| Crystal | Space group | System | Theory | Remark | Result | experiment |
|---|---|---|---|---|---|---|
| Pb₃Zr₂SnO₉ | No. 156 | - | HSE06 | - | formation energy -2.16 eV/atom | - |
| Au₄Se₄Br₃Cl | No. 1 | - | HSE06 | - | calculated smallest direct gap 1.327 eV | - |
| zinc-blende CdS | No. 216 | uniaxially strained by +2.4% along [111] | Stillinger-Weber (force field) | - | energy relative to the unstrained cell 4.882 meV/atom; uniaxial stress, positive in tension 2.622 GPa | - |
| Ga₃PAsSb | No. 156 | - | HISS | - | calculated band gap 0.63 eV | - |
| Ta₃Cu₂ | No. 139 | - | PET-OMat-S (machine-learned potential) | - | volume 15.9 Å³/atom | - |
| BiScO₃ | No. 161 | - | r2SCAN | - | highest zone-centre vibration of the computed cell 668.3 cm⁻¹ | - |
| Ti₃Ni | No. 123 | - | rev-vdW-DF2 | - | calculated band gap 0.00 eV | - |
| Ba₃GeO | No. 74 | - | MACE-MPA-0 (machine-learned potential) | - | volume 31.8 Å³/atom | - |
| Sc2ZnO4 | R3m | - | PBEsol | - | hole mass (harmonic mean over directions) 1.032 m_e; shear modulus (Hill average) 57.82 GPa; Young's modulus (Hill average) 155.1 GPa; elastic constant C11 265.4 GPa; elastic constant C12 161.4 GPa | - |
| Hf₄NbMoC₆ | No. 12 | - | MACE-MPA-0 (machine-learned potential) | - | formation energy -0.79 eV/atom | - |
| CaPdCu₂ | No. 160 | - | PET-OMat-S (machine-learned potential) | - | bulk modulus 52 GPa | - |
| MgCN₂ | No. 166 | (0001)-plane biaxial strain: +1% | PBEsol | without LO-TO splitting | highest zone-center phonon 2135 cm-1 | - |
| W₆SiAs | No. 200 | constrained to the V₆SiAs lattice | r2SCAN | - | density of states within about 0.2 eV of the Fermi level 0.383 states/eV per atom | - |
| K₂SBr₆ | No. 225 | - | PBEsol | - | calculated band gap 1.13 eV | - |
| MgCd2SSe2 | P3m1 | - | RPA@r2SCAN | - | formation energy -0.99 eV/atom | - |
| CdHgZn2Se4 | R3m | - | HSE06 | - | volume 26.1 Å³/atom | - |
| In4GaP3Sb2 | Imm2 | - | PBEsol | - | formation energy -0.13 eV/atom | - |
| LiRuF₆ | No. 149 | (11-20)-plane biaxial strain: +1% | CHGNet 0.3.0 (machine-learned potential) | - | volume 13.0 Å³/atom | - |
| Sr₂RuRhGe₂ | No. 115 | - | PBEsol | - | density of states within about 0.2 eV of the Fermi level 0.572 states/eV per atom; shear modulus (Hill average) 35.09 GPa; Young's modulus (Hill average) 84.14 GPa; elastic constant C11 146.4 GPa; elastic constant C12 46.42 GPa; elastic constant C13 27.50 GPa | - |
| Zn₄SeTe₃ | No. 123 | - | PBEsol | - | lowest optical phonon at the zone centre (negative if imaginary) -61.31 cm⁻¹ | - |
| WRh₂Al | No. 139 | constrained to the TaRh₂Al lattice | PBEsol | - | resistivity times mean free path, ρλ (in the basal plane) 8.160 10⁻¹⁶ Ω m²; resistivity times mean free path, ρλ (along c) 9.396 10⁻¹⁶ Ω m² | - |
| Cu2ZnSnSe4 | I-42m | -0.8% uniaxial strain along [110] | PBEsol | - | lattice constant a 5.639 Å; lattice constant c 11.37 Å; density 5.763 g/cm³; mean distance to the nearest neighbour 2.415 Å; shortest distance from Sn to its first shell of neighbours 2.589 Å; longest distance from Sn to its first shell of neighbours 2.593 Å | unstrained Cu2ZnSnSe4 (stannite, I-42m): a = 5.681, c = 11.34 Å (300 K), density = 5.675 g/cm³ (300 K, X-ray) |
| RhCu2In | I-4m2 | on the lattice of RhZn2In | HSE06 | - | calculated band gap 0.00 eV | - |
| HfCrSi₂C₄ | No. 156 | - | rMS-RPBEl | doubtful: the gap is so narrow that the bands may be inverted | hole mass (harmonic mean over directions) 0.236 m_e | - |
| K₃AlP₂ | No. 72 | (001)-plane biaxial strain: +2.4% | r2SCAN | - | lowest optical phonon at the zone centre (negative if imaginary) 61.14 cm⁻¹ | - |
| Mg3CdO4 | Cmmm | at 10 GPa | PBEsol | - | calculated smallest direct gap 2.863 eV | - |
| BaCa₃S₄ | No. 123 | - | r2SCAN | doubtful | hole mass (harmonic mean over directions) 0.536 m_e | - |
| Ag2SnSb | R3m | - | PBEsol | - | resistivity times mean free path, ρλ (in the basal plane) 14.46 10⁻¹⁶ Ω m²; resistivity times mean free path, ρλ (along c) 9.791 10⁻¹⁶ Ω m² | - |
| ThCdNAs | No. 166 | uniaxially strained by -0.75% along [11-20] | PBEsol | - | lowest optical phonon at the zone centre (negative if imaginary) 62.20 cm⁻¹ | - |
| Ga₂SbP | No. 115 | - | PET-OMAD-S+D3(BJ) (machine-learned potential) | - | volume 23.2 Å³/atom | - |
| Ti2TaRh3 | P4/mmm | - | PBEsol | - | resistivity times mean free path, ρλ (along c) 7.584 10⁻¹⁶ Ω m² | - |
| ZrAuCu₂ | No. 25 | - | EAM (force field) | doubtful: it relaxed to a cell whose proportions differ from the given one's by over 8% | volume 15.8 Å³/atom | - |